Mo deposition on a Mo(110) substrate by thermal ALD with sequential exposures to Mo(η6-ethylbenzene)2 and H₂, doses: 10 Pa for 2 s then 100 Pa for 10 s, with 5 s purges, PhEt: ethylbenzene
functional: a mean-field microkinetic model on RPBE//rev-vdW-DF2 (worse than guessing on published processes)
remark: this model missed its lab check; the model has no sink for the precursor's carbon, so any that stays limits growth; no growth of Mo; that may be false, as this functional puts deposition too far uphill
net Mo GPC at 100 °C: 0.00 atoms/nm²
net Mo GPC at 200 °C: 0.00 atoms/nm²
net Mo GPC at 300 °C: 0.00 atoms/nm²
net Mo GPC at 400 °C: 0.00 atoms/nm²

first transition state for cleavage of the Si-N bond in the silicon nitride cluster model Si(NH₂)₂(OH)-NHSiH₃ by aqueous HF₂⁻, 3 further explicit waters, etchant at 1 mol/L, associative path; at this point: Si-F forms
functional: B3LYP-D4/C-PCM
distance between the central Si and the leaving N: 1.703 Å
imaginary frequency magnitude: 124 1/cm
silicon–fluorine separation along the forming bond: 2.472 Å
angle between the forming bond and the leaving-group bond: 79 °

reaction IrH(PF3)4(g) + 9/4 O2(g) → Ir(s) + 4 POF3(g) + 1/2 H2O(g)
functional: CCSD(T) with measured sublimation enthalpies
ΔrH(298 K): -11.23 eV

amorphous In-Zn oxide (In:Zn = 1:1), O atom (bonded to 1 In and 2 Zn; 3.68 Å from the defect) at interstitial H (charge -1; as a hydroxyl; nearest metals Zn at 2.5 Å, In at 2.6 Å, In at 2.7 Å, Zn at 2.8 Å and In at 2.8 Å)
functional: LAK on r2SCAN geometries
remark: such values missed their lab check; a learned potential made the glass; it may ionize in a larger cell; metals trap two of the electrons, and in HSE06 such forms are almost never as stable as charge +1; includes a lasting rearrangement of the glass
¹⁷O quadrupolar coupling constant C_Q: 3.84 MHz

reaction of HF with Si(OH)₃(GeH₃) in water to give SiF(OH)₃ and GeH₄, in pure water, 1 M undissociated molecules, continuum solvation only
functional: ωB97M-V/SMD//B3LYP-D4
remark: checked against only a few measurements; the continuum hydrates HF too weakly
Gibbs free energy change for the reaction at 25 °C: -145.7 kJ mol⁻¹
ΔrE (electronic): -137.9 kJ mol⁻¹

the reaction 17/2 CoSi2(s) + Co(CH2CHCH2)(CO)3(g) → 19/2 CoSi(s) + 3/2 SiO2(s) + 6 SiC(s) + 5/2 H2(g)
functional: rev-vdW-DF2
remark: this method missed its lab check, putting depositions too far uphill
reaction energy without zero-point or thermal corrections: -11.69 eV
reaction Gibbs energy at 200 °C with all gaseous species at partial pressures of 1 bar: -11.76 eV
reaction Gibbs energy at 300 °C with all gaseous species at partial pressures of 1 bar: -11.69 eV
reaction Gibbs energy at 400 °C with all gaseous species at partial pressures of 1 bar: -11.60 eV

amorphous In-Ga-Zn-O (In:Ga:Zn = 1:2:1), Ga atom (bonded to 5 O; 3.15 Å from the defect) at an O vacancy holding one H (charge -1; as H on metal; the missing O was bonded to 3 Ga; nearest metals Ga at 1.4 Å, Zn at 2.0 Å, Ga at 2.3 Å, Zn at 3.0 Å and Ga at 3.2 Å)
functional: LAK on r2SCAN geometries
remark: such values missed their lab check; a learned potential made the glass; metals trap two of the electrons, and in HSE06 such forms are almost never as stable as charge +1
gallium-71 quadrupolar coupling C_Q: 26.8 MHz

near-interface Ga dangling bond with three N back-bonds at SiO₂ on both polar faces of GaN, Ga-face GaN(0001)/SiO₂, interface no. 1, 0.6 Å on the GaN side
functional: DFT-HSE06
remark: one site in one model; one charge is only metastable; this method failed its lab check on Si and SiC
thermodynamic charge-state transition energy (0/-1) from the valence band top of GaN: 3.57 eV

hydroxylated m-HfO₂(1̄11) with terminal and bridging OH coverages of 2.3 and 2.3 nm⁻², surface Hf atom (bonded to 6 O, and to Cl of the adsorbate; 1.5 Å below the adsorbate-free surface's top heavy atom; one of 2 alike) beside reacted Si(nPr)Cl3 (split into C3H7Cl2Si (on Hf and O) and Cl (on Hf)), adsorption density 0.76 nm⁻²
functional: HSE06 ΔSCF on r2SCAN+rVV10 geometries
remark: its lab check passed, but had no case like this; its calibration, in a metal, may not carry over; other products may be lower; less sure for a transition metal in a compound
Hf 4f7/2 binding energy (referenced to the vacuum level of the adsorbate-free surface, calibrated to one measured line): 21.40 eV

YWC₂ (space group Pnma), r2SCAN cell and atomic positions, with c > a > b
functional: PBEsol + Boltzmann transport with a constant mean free path
remark: the same calculation in r2SCAN missed its lab check; the mean Hall coefficient's sign depends on the scattering that is assumed; so anisotropic that a polycrystal's value can lie far from the mean
normal Hall coefficient at 295 K (low field along a, negative for n-type conduction): 0.679 ×10⁻¹⁰ m³/C
weak-field ordinary Hall coefficient at 295 K with the magnetic field along the b axis: -11.8 ×10⁻¹⁰ m³/C
low-field ordinary Hall coefficient RH at 295 K for B ∥ c: 6.19 ×10⁻¹⁰ m³/C
orientationally averaged weak-field ordinary Hall coefficient at 295 K: -1.65 ×10⁻¹⁰ m³/C

dissociation of adsorbed PO into adsorbed O and P on Si-terminated NbSi₂(101̄2)
functional: r2SCAN+rVV10//rev-vdW-DF2
remark: the same calculation in rev-vdW-DF2 missed its lab check
intrinsic activation energy of the surface step, from the adsorbed reactant: 0.20 eV

gas-phase dissociation CuCl(SMe2) → Cu(SMe2) + Cl
functional: r2SCAN-D4//ωB97X-D3(BJ)
remark: not checked against measurements
dissociation energy at 0 K: 5.03 eV

W (110), bare, MoOCl4 adsorbed on a full inhibitor layer of 3-hexyne (bound by hexyne → C6H9* + ½ H2; 3.4 per nm²), less one molecule per cell,, A = 1.48 nm² per cell
functional: transition-state theory on r2SCAN+rVV10
remark: not checked against measurements; with estimated vibrations
kB T² d ln k_des/dT for molecular desorption at 400 °C: 3.16 eV
log10 of the prefactor of molecular desorption in s⁻¹ at 400 °C: 18.0
log10 k_des (k_des in s⁻¹) for desorption of the intact molecule at 250 °C: -12.5
log10 k_des (k_des in s⁻¹) for desorption of the intact molecule at 400 °C: -5.7
log10 k_des (k_des in s⁻¹) for desorption of the intact molecule at 550 °C: -1.4

zinc-blende ZnSe (space group F-43m), B on Zn's site, charge +1, no free-carrier scattering, 1e20 defects/cm³
functional: PBEsol (partly with r2SCAN force constants) + T-matrix and Boltzmann transport
remark: the same calculation in r2SCAN missed its lab check on dopants that give free carriers; the defect's scattering is probably a little low
lattice thermal conductivity (LTC) at T = 200 K: 22.1 W/m-K
lattice thermal conductivity (LTC) at T = 400 K: 11.0 W/m-K
lattice thermal conductivity (LTC) at T = 600 K: 7.00 W/m-K

amorphous Ga-Zn oxide (Ga:Zn = 1:5), O atom (bonded to 1 Ga and 2 Zn; 2.70 Å from the defect) at interstitial H (charge +1; as a hydroxyl; nearest metals Ga at 2.3 Å, Zn at 2.6 Å, Ga at 2.7 Å, Zn at 2.9 Å and Zn at 3.1 Å)
functional: HSE06 on r2SCAN geometries
remark: such values missed their lab check; a learned potential made the glass; the sign means little, as η is near 1
¹⁷O quadrupolar coupling constant C_Q: -4.51 MHz

iPrCpH adsorbed on α-cristobalite SiO2(101) with 4.9 single silanols per nm², non-dissociative adsorption, θ = 0.61 nm⁻²
functional: r2SCAN+rVV10
remark: this method missed its lab check
electronic adsorption energy ΔE_ads, exothermic negative: -0.78 eV